Computed values

1. YHfPt4Ga2(11-20) surface (P-6m2, No. 187), film thickness 4.3 Å: HSE06 (remark: doubtful) DOS within ~0.2 eV of EF 0.396 states/eV per atom
2. SrCaO4(010) surface (C2/m, No. 12), film thickness 7.1 Å: r²SCAN electron affinity (EA) 1.24 eV
3. Cd5HgS3Se3 (Cm, No. 8), neutral Hg-on-Cd antisite defect (Hg_Cd) (site 2 of 5), 36-atom cell, μi = μi(pure element): r²SCAN defect formation enthalpy ΔHf 1.17 eV
4. InAl2Sb3 (Pm, No. 6), neutral vacant In site (Va_In) (site 1 of 2), 24-atom cell, μi = μi(pure element): PET-OMat-S+D3(BJ) (machine-learned potential) defect formation enthalpy ΔHf 2.22 eV
5. Au3In5Sb(100) surface (Imm2, No. 44), film thickness 9.3 Å: r²SCAN DOS within ~0.2 eV of EF 0.389 states/eV per atom
6. LiZn2GaS4 (I-42m, No. 121), Cd substituting for Zn (Cd_Zn), substitution level 1/8: r²SCAN a 5.496 Å, c 10.61 Å, mean dopant–neighbour distance over the 4 closest atoms 2.507 Å, change in cell volume per atom 1.820 %
7. GaAl2As3 (Pmn21), (100) surface, 8.0 Å film: r²SCAN surface energy per unit area 0.80 J m⁻²
8. HfRu3C (Pm-3m, No. 221), F substituting for C (F_C), substitution level 1/8: HSE03 DOS within ~0.4 eV of EF 0.442 states/eV per atom